First-principles data

CaN4 [I41/amd] / r²SCAN+rVV10 / density 2.14 g/cm3 / decomposition energy ΔE<sub>d</sub> (compound minus competing phases) 76 meV/atom / cohesive energy E<sub>c</sub> 4.65 eV atom⁻¹ / DOS at the Fermi level 0.40 per eV per atom
Cu3Ga2IrO6 [C2/m] / r²SCAN+U / density 7.57 g/cm3 / decomposition energy ΔE<sub>d</sub> (compound minus competing phases) 45 meV/atom